Compound; Functional; Remark; ΔH^‡ at 298 K for one step, referenced to isolated reactants [kJ mol⁻¹]; ΔG‡ (298 K, 1 bar), one step, relative to separated reactants [kJ mol⁻¹]; ΔG‡ (500 K, 1 bar), one step, relative to separated reactants [kJ mol⁻¹]; ΔG‡ (700 K, 1 bar), one step, relative to separated reactants [kJ mol⁻¹]
gas-phase reaction Sb(SiMe3)3 + H2O → Sb(SiMe3)2(OH) + SiHMe3; ωB97M-V//PBE0-D3(BJ); "not checked against measurements; the barrier from the reactants' complex may be much higher"; 230.8; 270; 299; 328